Simulation summary

We ran RPA, on RPBE's structures on Pt₅CdAs (001) [P4/mmm] and found that its adsorption energy ΔE_ads of H at the random-phase approximation (RPA) level is -0.48 eV, its E_ads^RPA(CO) is -1.26 eV and its RPA adsorption energy of H relative to that of CO is 0.79 eV.
When Sr₂IrSi (0001) [R3m] (sites: 1) is calculated with RPA, on RPBE's structures, the adsorption energy ΔE_ads of H at the random-phase approximation (RPA) level is -0.64 eV, the E_ads^RPA(CO) is -0.55 eV and the RPA adsorption energy of H relative to that of CO is -0.09 eV.
When orthorhombic PtGe (011) (sites: 1) is calculated with RPA, on RPBE's structures, the adsorption energy ΔE_ads of H at the random-phase approximation (RPA) level is -0.22 eV, the E_ads^RPA(CO) is -0.35 eV and the RPA adsorption energy of H relative to that of CO is 0.13 eV.
We ran RPA, on RPBE's structures on Zr₅Ge₂Te₂ (100) [Cmce] (sites: 1) and found that its adsorption energy ΔE_ads of H at the random-phase approximation (RPA) level is -0.59 eV.
When Ca₂RhZn₆ (101̄0) [P3̄m1] (sites: 1) is calculated with RPA, on RPBE's structures (remark: relaxed again to a volume 8% larger than its try's), the adsorption energy ΔE_ads of H at the random-phase approximation (RPA) level is -0.19 eV, the E_ads^RPA(CO) is -0.53 eV and the RPA adsorption energy of H relative to that of CO is 0.35 eV.
When Pd₇TlGe₂ (100) [C2/m] (sites: 2) is calculated with RPA, on RPBE's structures, the adsorption energy ΔE_ads of H at the random-phase approximation (RPA) level is -0.39 eV, the E_ads^RPA(CO) is -0.96 eV and the RPA adsorption energy of H relative to that of CO is 0.57 eV.
We ran RPA, on RPBE's structures on Pd₂PtCu (110) [Cmmm] and found that its adsorption energy ΔE_ads of H at the random-phase approximation (RPA) level is -0.57 eV, its E_ads^RPA(CO) is -1.36 eV and its RPA adsorption energy of H relative to that of CO is 0.79 eV.
We ran the study of adsorption in the RPA (on RPBE's orbitals and r2SCAN's structures) on rocksalt HfC (100) (sites: 1) and found that its adsorption energy ΔE_ads of H at the random-phase approximation (RPA) level is -0.39 eV, its E_ads^RPA(CH₃) is 0.45 eV and its RPA adsorption energy of H relative to that of CH₃ is -0.85 eV.
When Hf₆RuSb₂ (101̄0) [P6̄2m] (sites: 1) is calculated with RPA, on RPBE's structures, the adsorption energy ΔE_ads of H at the random-phase approximation (RPA) level is -1.15 eV.
We ran RPA, on RPBE's structures on Ni₃IrSi₈ (111) [Pm3̄m] (sites: 1) and found that its adsorption energy ΔE_ads of H at the random-phase approximation (RPA) level is -0.02 eV.
We ran RPA, on RPBE's structures on TaB (111) [Cmcm] (sites: 1) and found that its adsorption energy ΔE_ads of H at the random-phase approximation (RPA) level is -0.54 eV.
When GdNi₂Ga (001) [Pmma] (sites: 1) is calculated with RPA, on RPBE's structures, the adsorption energy ΔE_ads of H at the random-phase approximation (RPA) level is -0.29 eV, the E_ads^RPA(CO) is -0.32 eV and the RPA adsorption energy of H relative to that of CO is 0.03 eV.
When Pd₄GeSb (001) [Pnma] (sites: 1) is calculated with RPA, on RPBE's structures, the adsorption energy ΔE_ads of H at the random-phase approximation (RPA) level is -0.31 eV, the adsorption energy ΔE_ads of S at the random-phase approximation (RPA) level is -1.26 eV and the E_ads(H) − E_ads(S) (RPA) is 0.94 eV.
When monoclinic CoSb₂ (100) [P2₁/c] (sites: 1) is calculated with RPA, on RPBE's structures, the adsorption energy ΔE_ads of H at the random-phase approximation (RPA) level is -0.07 eV, the adsorption energy ΔE_ads of S at the random-phase approximation (RPA) level is -0.37 eV and the E_ads(H) − E_ads(S) (RPA) is 0.31 eV.
When ordered Cd₀.₁₂₅Zn₀.₈₇₅O (101̄0) [P3m1] (sites: 1) is calculated with the study of adsorption in the RPA (on RPBE's orbitals and r2SCAN's structures), the adsorption energy ΔE_ads of H at the random-phase approximation (RPA) level is -0.21 eV.
When Ca₃Pd₄Ge₄ (100) [Immm] (sites: 1) is calculated with RPA, on RPBE's structures, the adsorption energy ΔE_ads of H at the random-phase approximation (RPA) level is -0.26 eV.